Task: estimate the r²SCAN+rVV10 result for the band of the bend of OH bonded to two Hf (the lower in wavenumber of 2 such; 2 modes per cell) at the reacting site before the step O-H* + SiMe3(NMe2) → O-SiMe3* + HNMe2 on hydroxylated (-111) surface of monoclinic HfO2 with 2.3 terminal OH/nm² and 2.3 bridging OH/nm² (simulation cell of 1.3 nm²) (remark: such values missed their lab check in r2SCAN+rVV10).
Answer: harmonic wavenumber (intensity-weighted mean) 936 cm-1 and harmonic wavenumber with D in place of H 679 cm-1

Q: What does transition-state theory on rev-vdW-DF2//r²SCAN+rVV10 (no better than guessing on published processes) give for the initial uptake of (cyclopentadienyl)tris(dimethylamido)hafnium after the inhibitor benzotriazole (100 Pa; a layer with a one-molecule gap in each cell wherever it stays) on bare W(110) vs. a-SiO2 (4.1 OH/nm²) (P_prec = 10 Pa) (remark: this method missed its lab check on sticking probabilities; first steps on ideal surfaces, not a film's selectivity; one patch of a glass that a learned potential made; the slab has a lower form; this approach missed its lab check on selectivity; uptake on SiO2 is rough; uptake on W(110) may be too high)?
A: The log10 of the uptake rate on W(110) over that on SiO2 (150 °C) is 0.8, the log10 of the uptake rate on W(110) over that on SiO2 (250 °C) is 1.8 and the log10 of the uptake rate on W(110) over that on SiO2 (350 °C) is 1.3.

Task: estimate the PBE0-D3(BJ)//ωB97X-D3(BJ) result for dissociative electron attachment to gas-phase MnS yielding S⁻ and Mn (remark: not checked against measurements).
Answer: thermochemical threshold energy at 0 K 1.16 eV

Q: What does r²SCAN-D4//ωB97X-D3(BJ) give for the gas-phase dissociation ZrCl3(NEtMe) → ZrCl2(NEtMe) + Cl (remark: not checked against measurements)?
A: The bond dissociation energy at 0 K is 5.04 eV.

Q: What does r²SCAN+rVV10 give for the etch step (*Si)SiCl3 + HCl(g) → *SiH + SiCl4(g) (HCl breaking the last Si-Si back bond) on Si(111) capped by a monolayer of H, one on each topmost Si (cell area 1.15 nm²) (remark: this method missed its lab check on barriers)?
A: The activation barrier (from the adsorbed state) is 2.11 eV, the transition-state energy (relative to the separated reactants) is 1.92 eV, the reverse barrier (from the adsorbed products) is 2.62 eV and the overall barrier (largest rise from any state to a later one, desorption included) is 2.11 eV.

Q: What does HSE06 ΔSCF on r²SCAN geometries give for Be_Ga in alpha-GaN (charge -1, atom: Ga with 4 N at 1.93 to 1.98 Å, 3.1 Å from the defect) (remark: such values missed their lab check, which had only other elements)?
A: The core-level Ga 2p binding-energy shift (relative to the perfect crystal) is -0.47 eV.

Task: estimate the r²SCAN with a full core hole result for an O atom (neighbours Ga at 1.86 Å (which has 4 O), Zn at 2.09 Å (3 O), In at 2.12 Å (6 O), Zn at 2.13 Å (4 O); 3.5 Å from the defect) at an O vacancy (charge 0; the missing O was bonded to 3 In and 1 Zn; nearest metals In at 1.8 Å, Zn at 1.8 Å, In at 2.2 Å, In at 2.9 Å and Zn at 3.7 Å) in a-InGaZnO (In:Ga:Zn = 1:1:2) (remark: such values missed their lab check; a learned potential made the glass).
Answer: shift of the onset of the O K-edge absorption (relative to the same atom without the defect) 0.08 eV and shift of the centroid of the O K-edge absorption (relative to the same atom without the defect) 0.03 eV

Task: estimate the DFT (LDA) result for Y-doped wurtzite GaN with Y on 8.33% of cation sites ((0001) film, equibiaxial strain +1%, one SQS realization (Ga44Y4N48), single polarization domain) (remark: not checked against measurements).
Answer: elastic constant C11 311 GPa, elastic constant C12 126 GPa, elastic constant C13 107 GPa, elastic constant C33 318 GPa and elastic constant C44 88 GPa

Task: estimate the DFT-r2SCAN result for substitutional Cl on the O site in amorphous In-Zn-O (In:Zn = 1:1) (O site initially coordinated by four In (2.10, 2.14, 2.17, 2.18 Å), Fermi level at the CBM, chemical potentials from ½Cl2 and ½O2) (remark: a learned potential made the glass; not checked against measurements; one site in one model; in a larger cell the conduction band may take its electrons; includes a lasting rearrangement of the glass).
Answer: formation energy (charge -1) 4.35 eV

Q: What does r²SCAN-D4//ωB97X-D3(BJ) give for the gas-phase dissociative electron attachment e⁻ + ScHEt2 → ScHEt + C2H5⁻ (remark: not checked against measurements)?
A: The thermochemical threshold energy at 0 K is 3.13 eV.

Q: What does DFT (LDA) give for h-BN-like GaN with 18.8% Zr and 6.25% compensating vacancies on the cation sublattice, constrained to be planar (σ = 0, single SQS configuration, Ga36Zr9N48) (remark: not checked against measurements)?
A: The lattice constant a is 3.352 Å and the lattice constant c is 4.679 Å.

Task: estimate the DFT-HSE06 result for the N_O-Mg_Si associate in quartz (SiO2) [P3221] (charge +1, spin 1, about C1 symmetry, nucleus: N with 1 O at 1.25 Å and 1 Si at 1.93 Å, part of the defect and with the most spin).
Answer: principal ¹⁴N hyperfine value (smallest in size) 9.67 MHz, principal ¹⁴N hyperfine value (middle in size) 65.4 MHz, principal ¹⁴N hyperfine value (largest in size) 71.1 MHz and core-polarization part of the isotropic ¹⁴N hyperfine coupling -37.1 MHz

Q: What does r²SCAN ΔSCF on r²SCAN+rVV10 geometries give for a C atom (bonded to 3 H and N; one of 6 alike) of gaseous tris(dimethylamino)(methyl)silane (SiMe(NMe2)3) (molecule in vacuo)?
A: The core-level C 1s binding energy (from the vacuum level, calibrated to one measured line) is 291.05 eV, the core-level C 1s binding-energy shift (relative to C bonded to 4 H in gaseous CH4) is 0.21 eV, the initial-state part of the C 1s shift (relative to C bonded to 4 H in gaseous CH4) is 0.97 eV and the final-state (screening) part of the C 1s shift (relative to C bonded to 4 H in gaseous CH4) is -0.76 eV.

Q: What does HSE06 on r²SCAN geometries give for an O atom (bonded to 2 In, 1 Ga and 1 Zn; 2.45 Å from the defect) at an O vacancy holding one H (charge -1; as H on metal; the missing O was bonded to 3 In; nearest metals In at 1.9 Å, In at 2.0 Å, In at 2.2 Å, Zn at 3.0 Å and In at 3.1 Å) in InGaZnO4 (amorphous) (remark: such values missed their lab check; a learned potential made the glass; it may ionize in a larger cell; metals trap two of the electrons, and in HSE06 such forms are almost never as stable as charge +1)?
A: The quadrupole coupling C_Q of ¹⁷O is 1.80 MHz.

Q: What does scalar-relativistic CCSD(T) give for an isolated pair of neutral Ge and Pb atoms (lowest electronic state found, head-on collision, by centre-of-mass energy) (remark: not checked against measurements; lacks spin-orbit coupling, which matters here)?
A: The distance of closest approach (at 1 eV) is 1.956 Å, the distance of closest approach (at 3 eV) is 1.849 Å, the distance of closest approach (at 10 eV) is 1.656 Å, the distance of closest approach (at 30 eV) is 1.431 Å and the distance of closest approach (at 100 eV) is 1.167 Å.

Task: estimate the DFT-HSE06 result for F on O's site in ZrO2 [P42/nmc] (with the pure elements as reservoirs) (remark: not checked against measurements).
Answer: formation energy with Fermi level in mid gap -1.30 eV, most stable charge with Fermi level in mid gap 1 e, formation energy with Fermi level at valence band top (charge +1) -4.17 eV and formation energy with Fermi level at valence band top (charge -1) 6.66 eV

Task: estimate the r²SCAN+rVV10 result for the reaction Si-O + H2 → Si-H + H-O of one molecule with one Si-O bond in amorphous SiO2 with one OH group per six Si atoms (Si36O75H6 model) (one representative site, d(Si–O) = 1.61 Å, ∠Si–O–Si = 157°, attacked Si bound to 4 O, leaving O to 2 Si) (remark: the glass is a bond-switching model).
Answer: zero-point correction to the energy of the molecule beside the bond before it reacts (relative to the free gas and the empty glass) 0.11 eV, zero-point correction to the transition-state energy (relative to the free gas and the empty glass) 0.13 eV and zero-point correction to the reaction energy (from the free gas and the empty glass) 0.24 eV

Task: estimate the rev-vdW-DF2 result for the reaction Ti(N(CH3)2)2(C2H5)Cl* + H* → Ti(N(CH3)2)2Cl* + C2H6* on Al-terminated γ-TiAl(110) (remark: this method puts whole depositions too far uphill).
Answer: reaction energy (each species adsorbed separately) -0.21 eV

Task: estimate the r²SCAN-D4//ωB97X-D3(BJ) result for the gas-phase dissociative electron attachment e⁻ + RhOF → RhF + O⁻ (remark: not checked against measurements; an electronic state is unsure).
Answer: thermochemical threshold energy at 0 K 3.04 eV

Q: What does DFT-r2SCAN give for Si-doped antipolar orthorhombic Pbca Hf0.5Zr0.5O2 with 9.38% of the cation sites occupied by Si (σ = 0, single SQS configuration, Zr15Hf14Si3O64) (remark: not checked against measurements)?
A: The shortest edge of the pseudocubic cell is 5.002 Å, the middle edge of the pseudocubic cell is 5.089 Å and the longest edge of the pseudocubic cell is 5.192 Å.

Task: estimate the ωB97M-V//ωB97X-D3(BJ) result for the formation of the RhOI⁺/I⁻ ion pair in electron collisions with free RhOI2 molecules (remark: not checked against measurements; unsure, as CCSD(T) disagrees; a ground state's spin is unsure).
Answer: thermochemical threshold energy at 0 K 7.85 eV

Q: What does DFT-r2SCAN give for a Ga atom (bonded to 6 O; 3.91 Å from the defect) at an O vacancy holding one H (charge -1; as H on metal; the missing O was bonded to 1 In and 3 Ga; nearest metals In at 2.0 Å, Ga at 2.1 Å, Ga at 2.2 Å, Ga at 2.4 Å and Ga at 3.2 Å) in amorphous In-Ga oxide (In:Ga = 1:2) (remark: such values missed their lab check; a learned potential made the glass; metals trap two of the electrons, and in HSE06 such forms are almost never as stable as charge +1)?
A: The quadrupole coupling C_Q of ⁷¹Ga is 28.3 MHz and the field-gradient asymmetry η is 0.19.

Q: What does r²SCAN + T-matrix and Boltzmann transport give for Ru_C in 3C-SiC [F-43m] (uncharged) (remark: this method missed its lab check; may not be converged in the phonon mesh; rough, as it's largely extrapolated to long waves)?
A: The lattice thermal conductivity at 300 K (1e21 defects/cm³) is 62.2 W/(m K).

Q: What does transition-state theory on r²SCAN+rVV10 give for one H2O molecule in SiOₓ glass (x = 1.75, simulated as Si40O70) (passing through a ring of 8 Si and 7 O at one periodic cell's bottleneck, centred 2.43 Å from the nearest atom of the undisturbed structure, closest contact 1.85 Å between H of the gas and O of the glass) (remark: not checked against measurements; the glass is a bond-switching model; may hold only below about 10^3 Pa; uncertain by an order of magnitude or more; a real film may be far more permeable)?
A: The log10 of the permeability in mol/(m s Pa) (that cell's, dilute gas, 25 °C) is -15.7.